At the vdW-DF level, monoclinic Co2TaTe3 (space group P21/m, no. 11) shows a magnetic moment per atom of 0.33 μ_B/atom.